Calculated properties

amorphous InZnO_x (In/Zn = 2/1), O atom (bonded to 3 In; 3.77 Å from the defect) at an O vacancy (charge 0; the missing O was bonded to 3 In and 1 Zn; nearest metals Zn at 1.8 Å, In at 1.8 Å, In at 2.5 Å, In at 2.7 Å and Zn at 3.8 Å) | r2SCAN (remark: not checked against measurements; a learned potential made the glass; with the core hole its sign may differ) | initial-state O 1s binding-energy shift (relative to its element's mean in the defect-free film) -0.35 eV | initial-state O 1s binding-energy shift (relative to the same atom without the defect) -0.10 eV
amorphous GaZnO_x (Ga/Zn = 1/5), O atom (bonded to 1 Ga and 2 Zn; 3.88 Å from the defect) at interstitial H (charge +1; as a hydroxyl; nearest metals Zn at 2.3 Å, Zn at 2.3 Å, Zn at 2.5 Å, Zn at 2.6 Å and Zn at 2.6 Å) | r2SCAN (remark: not checked against measurements; a learned potential made the glass; without the cell's charged background, about 0.2 eV higher per unit of positive charge; with the core hole its sign may differ) | initial-state O 1s binding-energy shift (relative to its element's mean in the defect-free film) -0.17 eV | initial-state O 1s binding-energy shift (relative to the same atom without the defect) 0.16 eV
amorphous InGaO_x (In/Ga = 1/2), O atom (bonded to 1 In and 3 Ga; 2.75 Å from the defect) at an O vacancy holding two H (charge +2; as one H on metal and a hydroxyl; the missing O was bonded to 2 In and 1 Ga; nearest metals Ga at 1.9 Å, In at 2.7 Å, Ga at 3.0 Å, Ga at 3.2 Å and In at 3.4 Å) | r2SCAN (remark: not checked against measurements; a learned potential made the glass; without the cell's charged background, about 0.2 eV higher per unit of positive charge; with the core hole its sign may differ) | initial-state O 1s binding-energy shift (relative to its element's mean in the defect-free film) 0.66 eV | initial-state O 1s binding-energy shift (relative to the same atom without the defect) -0.05 eV
amorphous InZnO_x (In/Zn = 1/2), O atom (bonded to 2 In and 2 Zn; 2.48 Å from the defect) at an O vacancy holding one H (charge -1; as H on metal; the missing O was bonded to 1 In and 3 Zn; nearest metals Zn at 1.9 Å, Zn at 2.1 Å, In at 2.3 Å, Zn at 2.4 Å and Zn at 2.8 Å) | r2SCAN (remark: not checked against measurements; a learned potential made the glass; it may ionize in a larger cell; metals trap two of the electrons, and in HSE06 such forms are almost never as stable as charge +1; without the cell's charged background, about 0.2 eV higher per unit of positive charge; with the core hole its sign may differ) | initial-state O 1s binding-energy shift (relative to its element's mean in the defect-free film) 0.52 eV | initial-state O 1s binding-energy shift (relative to the same atom without the defect) 0.32 eV
In-Ga-Zn oxide (amorphous, 3:2:1 metal atomic ratio), O atom (of a hydroxyl; neighbours Ga at 2.05 Å (which has 5 O), In at 2.25 Å (3 O), In at 2.28 Å (6 O); H at 1.021 Å; 1.02 Å from the defect) at interstitial H (charge -1; as a hydroxyl; nearest metals Ga at 2.3 Å, Ga at 2.5 Å, In at 2.6 Å, In at 3.1 Å and In at 3.2 Å) | r2SCAN (remark: not checked against measurements; a learned potential made the glass; metals trap two of the electrons, and in HSE06 such forms are almost never as stable as charge +1; includes a lasting rearrangement of the glass; without the cell's charged background, about 0.2 eV higher per unit of positive charge; with the core hole its sign may differ) | initial-state O 1s binding-energy shift (relative to its element's mean in the defect-free film) 0.25 eV | initial-state O 1s binding-energy shift (relative to the same atom without the defect) 0.20 eV
amorphous GaZnO_x (Ga/Zn = 2/1), O atom (bonded to 2 Ga and 1 Zn; 3.00 Å from the defect) at an O vacancy holding one H (charge +1; as H on metal; the missing O was bonded to 2 Ga and 2 Zn; nearest metals Ga at 1.7 Å, Ga at 2.2 Å, Zn at 2.5 Å, Zn at 2.5 Å and Zn at 2.9 Å) | r2SCAN (remark: not checked against measurements; a learned potential made the glass; without the cell's charged background, about 0.2 eV higher per unit of positive charge; with the core hole its sign may differ) | initial-state O 1s binding-energy shift (relative to its element's mean in the defect-free film) 0.25 eV | initial-state O 1s binding-energy shift (relative to the same atom without the defect) 0.05 eV
In-Ga-Zn oxide (amorphous, 2:1:2 metal atomic ratio), O atom (bonded to 2 In, 1 Ga and 1 Zn; 2.84 Å from the defect) at an O vacancy holding two H (charge 0; as two H on metals; the missing O was bonded to 3 In and 1 Zn; nearest metals In at 2.0 Å, Zn at 2.1 Å, In at 2.2 Å, In at 2.3 Å and Zn at 3.6 Å) | r2SCAN (remark: not checked against measurements; a learned potential made the glass; with the core hole its sign may differ) | initial-state O 1s binding-energy shift (relative to its element's mean in the defect-free film) -0.50 eV | initial-state O 1s binding-energy shift (relative to the same atom without the defect) -0.14 eV
amorphous In-Ga oxide (In:Ga = 1:1), O atom (bonded to 2 In and 1 Ga; 1.54 Å from the defect) at interstitial H (charge -1; as a hydroxyl; nearest metals Ga at 2.4 Å, Ga at 2.6 Å, Ga at 2.6 Å, In at 2.7 Å and In at 3.4 Å) | r2SCAN (remark: not checked against measurements; a learned potential made the glass; metals trap two of the electrons, and in HSE06 such forms are almost never as stable as charge +1; without the cell's charged background, about 0.2 eV higher per unit of positive charge; with the core hole its sign may differ) | initial-state O 1s binding-energy shift (relative to its element's mean in the defect-free film) 0.21 eV | initial-state O 1s binding-energy shift (relative to the same atom without the defect) 0.31 eV
amorphous InZnO_x (In/Zn = 1/5), O atom (bonded to 1 In and 3 Zn; 2.77 Å from the defect) at interstitial H (charge -1; as H on metal; nearest metals Zn at 1.6 Å, Zn at 1.7 Å, Zn at 2.4 Å, Zn at 2.5 Å and In at 3.1 Å) | r2SCAN (remark: not checked against measurements; a learned potential made the glass; usually not the lowest form at this charge; without the cell's charged background, about 0.2 eV higher per unit of positive charge; with the core hole its sign may differ) | initial-state O 1s binding-energy shift (relative to its element's mean in the defect-free film) -0.32 eV | initial-state O 1s binding-energy shift (relative to the same atom without the defect) 0.10 eV
amorphous InGaZnO$_{4}$ (a-InGaZnO$_{4}$), O atom (bonded to 1 Ga and 2 Zn; 2.99 Å from the defect) at an O vacancy with one H 2.1 Å away (charge -1; as H on metal; the missing O was bonded to 1 Ga and 2 Zn; the metals nearest to the vacant site are Zn at 1.4 Å, Ga at 1.6 Å, Zn at 2.8 Å, Zn at 3.4 Å and Zn at 3.6 Å) | r2SCAN (remark: not checked against measurements; a learned potential made the glass; metals trap two of the electrons, and in HSE06 such forms are almost never as stable as charge +1; without the cell's charged background, about 0.2 eV higher per unit of positive charge; with the core hole its sign may differ) | initial-state O 1s binding-energy shift (relative to its element's mean in the defect-free film) -0.41 eV | initial-state O 1s binding-energy shift (relative to the same atom without the defect) -0.43 eV
amorphous InGaO_x (In/Ga = 2/1), O atom (bonded to 2 In and 1 Ga; 2.86 Å from the defect) at interstitial H (charge +1; as a hydroxyl; nearest metals Ga at 2.2 Å, Ga at 2.5 Å, In at 2.7 Å, In at 2.8 Å and Ga at 2.8 Å) | r2SCAN (remark: not checked against measurements; a learned potential made the glass; without the cell's charged background, about 0.2 eV higher per unit of positive charge; with the core hole its sign may differ) | initial-state O 1s binding-energy shift (relative to its element's mean in the defect-free film) -0.01 eV | initial-state O 1s binding-energy shift (relative to the same atom without the defect) -0.05 eV
amorphous Ga$_{2}$O$_{3}$ (a-Ga$_{2}$O$_{3}$), O atom (bonded to 3 Ga; 3.64 Å from the defect) at interstitial H (charge -1; as H on metal; nearest metals Ga at 1.5 Å, Ga at 2.4 Å, Ga at 3.1 Å, Ga at 3.2 Å and Ga at 3.3 Å) | r2SCAN (remark: not checked against measurements; a learned potential made the glass; usually not the lowest form at this charge; without the cell's charged background, about 0.2 eV higher per unit of positive charge; with the core hole its sign may differ) | initial-state O 1s binding-energy shift (relative to its element's mean in the defect-free film) -0.07 eV | initial-state O 1s binding-energy shift (relative to the same atom without the defect) -0.13 eV
amorphous In-Ga oxide (In:Ga = 3:1), O atom (bonded to 2 In and 2 Ga; 2.84 Å from the defect) at interstitial H (charge -1; as H on metal; nearest metals Ga at 1.6 Å, Ga at 2.9 Å, In at 2.9 Å, In at 3.0 Å and Ga at 3.2 Å) | r2SCAN (remark: not checked against measurements; a learned potential made the glass; usually not the lowest form at this charge; without the cell's charged background, about 0.2 eV higher per unit of positive charge; with the core hole its sign may differ) | initial-state O 1s binding-energy shift (relative to its element's mean in the defect-free film) 0.22 eV | initial-state O 1s binding-energy shift (relative to the same atom without the defect) -0.17 eV
In-Ga-Zn oxide (amorphous, 2:1:3 metal atomic ratio), O atom (bonded to 2 In and 1 Zn; 3.26 Å from the defect) at an O vacancy (charge 0; the missing O was bonded to 3 In; nearest metals In at 1.9 Å, In at 2.0 Å, In at 2.6 Å, Ga at 2.7 Å and Ga at 3.2 Å) | r2SCAN (remark: not checked against measurements; a learned potential made the glass; with the core hole its sign may differ) | initial-state O 1s binding-energy shift (relative to its element's mean in the defect-free film) -0.12 eV | initial-state O 1s binding-energy shift (relative to the same atom without the defect) 0.10 eV
In-Ga-Zn oxide (amorphous, 1:3:6 metal atomic ratio), O atom (bonded to 4 Zn; 3.30 Å from the defect) at interstitial H (charge -1; as a hydroxyl; nearest metals Zn at 2.6 Å, Zn at 2.6 Å, Zn at 2.6 Å, Ga at 2.7 Å and Zn at 2.7 Å) | r2SCAN (remark: not checked against measurements; a learned potential made the glass; metals trap two of the electrons, and in HSE06 such forms are almost never as stable as charge +1; includes a lasting rearrangement of the glass; without the cell's charged background, about 0.2 eV higher per unit of positive charge; with the core hole its sign may differ) | initial-state O 1s binding-energy shift (relative to its element's mean in the defect-free film) -0.38 eV | initial-state O 1s binding-energy shift (relative to the same atom without the defect) -0.65 eV
In-Ga-Zn oxide (amorphous, 5:1:3 metal atomic ratio), O atom (bonded to 2 In and 2 Zn; to 1 In and 2 Zn without the defect; 2.61 Å from the defect) at an O vacancy with one H 3.7 Å away (charge +1; as H on metal; the missing O was bonded to 3 In and 1 Zn; the metals nearest to the vacant site are Zn at 1.6 Å, In at 2.1 Å, In at 2.6 Å, Zn at 3.0 Å and In at 3.0 Å) | r2SCAN (remark: not checked against measurements; a learned potential made the glass; without the cell's charged background, about 0.2 eV higher per unit of positive charge; with the core hole its sign may differ) | initial-state O 1s binding-energy shift (relative to its element's mean in the defect-free film) -0.18 eV | initial-state O 1s binding-energy shift (relative to the same atom without the defect) 0.17 eV
In-Ga-Zn oxide (amorphous, 1:2:1 metal atomic ratio), O atom (bonded to 2 Ga and 1 Zn; 2.72 Å from the defect) at interstitial H (charge +1; as a hydroxyl; nearest metals Zn at 2.4 Å, Ga at 2.4 Å, In at 2.6 Å, In at 2.6 Å and In at 2.7 Å) | r2SCAN (remark: not checked against measurements; a learned potential made the glass; without the cell's charged background, about 0.2 eV higher per unit of positive charge; with the core hole its sign may differ) | initial-state O 1s binding-energy shift (relative to its element's mean in the defect-free film) 0.28 eV | initial-state O 1s binding-energy shift (relative to the same atom without the defect) 0.41 eV
In-Ga-Zn oxide (amorphous, 1:3:2 metal atomic ratio), O atom (bonded to 2 Ga and 1 Zn; 2.55 Å from the defect) (the lower in shift of 2 such) at interstitial H (charge -1; as H on metal; nearest metals Ga at 1.8 Å, In at 2.1 Å, Ga at 2.5 Å, Zn at 2.6 Å and Ga at 2.6 Å) | r2SCAN (remark: not checked against measurements; a learned potential made the glass; usually not the lowest form at this charge; without the cell's charged background, about 0.2 eV higher per unit of positive charge; with the core hole its sign may differ) | initial-state O 1s binding-energy shift (relative to its element's mean in the defect-free film) -0.52 eV | initial-state O 1s binding-energy shift (relative to the same atom without the defect) -0.48 eV
amorphous GaZnO_x (Ga/Zn = 1/2), O atom (bonded to 1 Ga and 3 Zn; 3.50 Å from the defect) at an O vacancy (charge 0; the missing O was bonded to 4 Zn; nearest metals Zn at 1.4 Å, Zn at 1.4 Å, Zn at 1.7 Å, Zn at 3.1 Å and Zn at 3.4 Å) | r2SCAN (remark: not checked against measurements; a learned potential made the glass; with the core hole its sign may differ) | initial-state O 1s binding-energy shift (relative to its element's mean in the defect-free film) 0.00 eV | initial-state O 1s binding-energy shift (relative to the same atom without the defect) -0.11 eV
In-Ga-Zn oxide (amorphous, 2:3:1 metal atomic ratio), O atom (bonded to 3 In and 1 Ga; 3.01 Å from the defect) at an O vacancy (charge 0; the missing O was bonded to 2 In and 2 Ga; nearest metals Ga at 1.7 Å, In at 1.9 Å, Ga at 2.6 Å, In at 2.7 Å and Ga at 3.6 Å) | r2SCAN (remark: not checked against measurements; a learned potential made the glass; with the core hole its sign may differ) | initial-state O 1s binding-energy shift (relative to its element's mean in the defect-free film) 0.66 eV | initial-state O 1s binding-energy shift (relative to the same atom without the defect) 0.17 eV
amorphous GaZnO_x (Ga/Zn = 1/1), O atom (bonded to 2 Ga and 2 Zn; to 1 Ga and 2 Zn without the defect; 3.19 Å from the defect) at an O vacancy with one H 2.5 Å away (charge -1; as H on metal; the missing O was bonded to 1 Ga and 2 Zn; the metals nearest to the vacant site are Ga at 1.6 Å, Zn at 1.7 Å, Zn at 2.2 Å, Ga at 2.9 Å and Ga at 3.3 Å) | r2SCAN (remark: not checked against measurements; a learned potential made the glass; metals trap two of the electrons; without the cell's charged background, about 0.2 eV higher per unit of positive charge; with the core hole its sign may differ) | initial-state O 1s binding-energy shift (relative to its element's mean in the defect-free film) -0.22 eV | initial-state O 1s binding-energy shift (relative to the same atom without the defect) -0.06 eV
amorphous InGaO_x (In/Ga = 1/5), O atom (bonded to 3 In and 1 Ga; 3.08 Å from the defect) at interstitial H (charge -1; as H on metal; nearest metals Ga at 1.6 Å, Ga at 1.9 Å, Ga at 2.6 Å, Ga at 2.9 Å and Ga at 3.0 Å) | r2SCAN (remark: not checked against measurements; a learned potential made the glass; usually not the lowest form at this charge; without the cell's charged background, about 0.2 eV higher per unit of positive charge; with the core hole its sign may differ) | initial-state O 1s binding-energy shift (relative to its element's mean in the defect-free film) 0.66 eV | initial-state O 1s binding-energy shift (relative to the same atom without the defect) -0.28 eV
In-Ga-Zn oxide (amorphous, 5:1:6 metal atomic ratio), O atom (bonded to 1 In and 3 Zn; 3.40 Å from the defect) at an O vacancy holding two H (charge +2; as one H on metal and a hydroxyl; the missing O was bonded to 1 In and 2 Zn; nearest metals Zn at 1.9 Å, Zn at 2.0 Å, In at 2.2 Å, Zn at 2.7 Å and Zn at 3.1 Å) | r2SCAN (remark: not checked against measurements; a learned potential made the glass; without the cell's charged background, about 0.2 eV higher per unit of positive charge; with the core hole its sign may differ) | initial-state O 1s binding-energy shift (relative to its element's mean in the defect-free film) -0.32 eV | initial-state O 1s binding-energy shift (relative to the same atom without the defect) -0.10 eV
In-Ga-Zn oxide (amorphous, 1:4:1 metal atomic ratio), O atom (bonded to 3 Ga and 1 Zn; 2.90 Å from the defect) at interstitial H (charge -1; as a hydroxyl; nearest metals Ga at 2.4 Å, Ga at 2.5 Å, Ga at 2.6 Å, Ga at 3.0 Å and In at 3.1 Å) | r2SCAN (remark: not checked against measurements; a learned potential made the glass; metals trap two of the electrons, and in HSE06 such forms are almost never as stable as charge +1; without the cell's charged background, about 0.2 eV higher per unit of positive charge; with the core hole its sign may differ) | initial-state O 1s binding-energy shift (relative to its element's mean in the defect-free film) -0.43 eV | initial-state O 1s binding-energy shift (relative to the same atom without the defect) 0.02 eV
amorphous InZnO_x (In/Zn = 5/1), O atom (bonded to 3 In; 3.14 Å from the defect) at interstitial H (charge +1; as a hydroxyl; nearest metals In at 2.6 Å, In at 2.8 Å, In at 2.9 Å, In at 2.9 Å and In at 3.1 Å) | r2SCAN (remark: not checked against measurements; a learned potential made the glass; without the cell's charged background, about 0.2 eV higher per unit of positive charge; with the core hole its sign may differ) | initial-state O 1s binding-energy shift (relative to its element's mean in the defect-free film) -0.41 eV | initial-state O 1s binding-energy shift (relative to the same atom without the defect) 0.13 eV
amorphous In-Ga-Zn oxide (In:Ga:Zn = 3:1:1), O atom (bonded to 1 In, 1 Ga and 1 Zn; 2.41 Å from the defect) at an O vacancy with one H 2.2 Å away (charge -1; as H on metal; the missing O was bonded to 4 In; the metals nearest to the vacant site are In at 1.8 Å, In at 2.0 Å, In at 2.4 Å, In at 2.6 Å and In at 3.7 Å) | r2SCAN (remark: not checked against measurements; a learned potential made the glass; it may ionize in a larger cell; metals trap two of the electrons, and in HSE06 such forms are almost never as stable as charge +1; without the cell's charged background, about 0.2 eV higher per unit of positive charge; with the core hole its sign may differ) | initial-state O 1s binding-energy shift (relative to its element's mean in the defect-free film) -0.31 eV | initial-state O 1s binding-energy shift (relative to the same atom without the defect) -0.05 eV
amorphous GaZnO_x (Ga/Zn = 5/1), O atom (bonded to 2 Ga and 1 Zn; 3.12 Å from the defect) at an O vacancy (charge 0; the missing O was bonded to 1 Ga and 2 Zn; nearest metals Ga at 1.5 Å, Zn at 1.6 Å, Zn at 2.5 Å, Ga at 3.2 Å and Ga at 3.5 Å) | r2SCAN (remark: not checked against measurements; a learned potential made the glass; with the core hole its sign may differ) | initial-state O 1s binding-energy shift (relative to its element's mean in the defect-free film) -0.32 eV | initial-state O 1s binding-energy shift (relative to the same atom without the defect) 0.25 eV
amorphous In-Zn oxide (In:Zn = 1:1), O atom (bonded to 4 In; 2.74 Å from the defect) at interstitial H (charge -1; as H on metal; nearest metals In at 1.9 Å, Zn at 2.0 Å, In at 2.2 Å, In at 3.0 Å and In at 3.4 Å) | r2SCAN (remark: not checked against measurements; a learned potential made the glass; usually not the lowest form at this charge; includes a lasting rearrangement of the glass; without the cell's charged background, about 0.2 eV higher per unit of positive charge; with the core hole its sign may differ) | initial-state O 1s binding-energy shift (relative to its element's mean in the defect-free film) 0.12 eV | initial-state O 1s binding-energy shift (relative to the same atom without the defect) 0.05 eV
amorphous In-Ga-Zn oxide (In:Ga:Zn = 4:2:3), O atom (bonded to 3 In and 1 Ga; to 2 In and 1 Ga without the defect; 3.74 Å from the defect) at an O vacancy holding one H (charge -1; as H on metal; the missing O was bonded to 2 In and 1 Ga; nearest metals In at 1.8 Å, In at 1.8 Å, Ga at 2.1 Å, In at 3.1 Å and Ga at 3.2 Å) | r2SCAN (remark: not checked against measurements; a learned potential made the glass; it may ionize in a larger cell; metals trap two of the electrons, and in HSE06 such forms are almost never as stable as charge +1; without the cell's charged background, about 0.2 eV higher per unit of positive charge; with the core hole its sign may differ) | initial-state O 1s binding-energy shift (relative to its element's mean in the defect-free film) 0.23 eV | initial-state O 1s binding-energy shift (relative to the same atom without the defect) 0.11 eV
amorphous In$_{2}$O$_{3}$ (a-In$_{2}$O$_{3}$), O atom (bonded to 4 In; 3.06 Å from the defect) at an O vacancy holding two H (charge +2; as one H on metal and a hydroxyl; the missing O was bonded to 3 In; nearest metals In at 2.2 Å, In at 2.3 Å, In at 2.4 Å, In at 3.2 Å and In at 3.2 Å) | r2SCAN (remark: not checked against measurements; a learned potential made the glass; without the cell's charged background, about 0.2 eV higher per unit of positive charge; with the core hole its sign may differ) | initial-state O 1s binding-energy shift (relative to its element's mean in the defect-free film) 0.60 eV | initial-state O 1s binding-energy shift (relative to the same atom without the defect) 0.39 eV
In-Ga-Zn oxide (amorphous, 1:1:2 metal atomic ratio), O atom (bonded to 2 In, 1 Ga and 1 Zn; 2.93 Å from the defect) at an O vacancy (charge +2; the missing O was bonded to 2 In and 2 Zn; nearest metals Zn at 2.3 Å, In at 2.3 Å, In at 2.3 Å, Zn at 2.8 Å and Zn at 3.2 Å) | r2SCAN (remark: not checked against measurements; a learned potential made the glass; without the cell's charged background, about 0.2 eV higher per unit of positive charge; with the core hole its sign may differ) | initial-state O 1s binding-energy shift (relative to its element's mean in the defect-free film) 0.51 eV | initial-state O 1s binding-energy shift (relative to the same atom without the defect) 0.53 eV
In-Ga-Zn oxide (amorphous, 2:1:1 metal atomic ratio), O atom (bonded to 2 In and 1 Ga; 3.60 Å from the defect) at an O vacancy with one H 2.1 Å away (charge -1; as H on metal; the missing O was bonded to 2 In and 1 Ga; the metals nearest to the vacant site are Ga at 1.5 Å, In at 1.7 Å, In at 2.3 Å, Ga at 3.8 Å and In at 3.9 Å) | r2SCAN (remark: not checked against measurements; a learned potential made the glass; metals trap two of the electrons, and in HSE06 such forms are almost never as stable as charge +1; without the cell's charged background, about 0.2 eV higher per unit of positive charge; with the core hole its sign may differ) | initial-state O 1s binding-energy shift (relative to its element's mean in the defect-free film) 0.11 eV | initial-state O 1s binding-energy shift (relative to the same atom without the defect) 0.02 eV